Computed values

r2SCAN, of the electrons alone, at long wavelengths run on Er2Te4O11 (No. 15) finished: n_max − n_min = 0.286, index of refraction = 2.104
r2SCAN, of the electrons alone, at long wavelengths run on SrZrTeO6 (P312) finished: n_max − n_min = 0.233, index of refraction = 1.847
r2SCAN, of the electrons alone, at long wavelengths run on SrCaLaBiO6 (Pc) finished: n_max − n_min = 0.037, index of refraction = 2.042
r2SCAN, of the electrons alone, at long wavelengths run on CaLaGa3O7 (No. 4) finished: n_max − n_min = 0.012, index of refraction = 1.858
HSE06, on the structure from r2SCAN, of the electrons alone, at long wavelengths run on La3VO6 (Cmc21) finished: n_max − n_min = 0.037, index of refraction = 2.012
HSE06, of the electrons alone, at long wavelengths run on Hg3W2O9 (No. 11) finished: n_max − n_min = 0.207, index of refraction = 1.733
HSE06, on the structure from r2SCAN+U, of the electrons alone, at long wavelengths run on Ni2GeO4 (No. 227) finished: n_max − n_min = 0.000, index of refraction = 2.029
r2SCAN, of the electrons alone, at long wavelengths run on GaTaO4 (No. 30) finished: n_max − n_min = 0.094, index of refraction = 2.172